Calculated properties

[rev-vdW-DF2] SiHCl2 adsorbed on the Mo (321) facet: nearest surface Mo distance from adsorbate Cl = 2.58 angstrom, nearest surface Mo distance from adsorbate Si = 2.45 angstrom, nearest surface Mo distance from adsorbate H = 1.89 angstrom, largest Cl-Si bond length inside the adsorbate = 2.27 angstrom, internal Si-H bond length of the adsorbate = 1.67 angstrom
[rev-vdW-DF2] SiClF3 on the Mo/Si-terminated (110) surface of tetragonal MoSi2: nearest surface Mo distance from adsorbate Cl = 2.77 angstrom, internal F-Si bond length of the adsorbate = 1.58 angstrom, internal Si-Cl bond length of the adsorbate = 2.05 angstrom
[r2SCAN+rVV10] HCl/β-Mo2N(001) adsorption system, bare surface, molecularly adsorbed at 0.69 per nm² (remark: the surface is metastable, as it has a lower form; at best metastable, as a reacted form is lower in r2SCAN+rVV10): minimum Cl-Mo distance between adsorbate Cl and surface Mo = 2.72 angstrom, maximum change in Cl–H bond length upon adsorption = 0.018 angstrom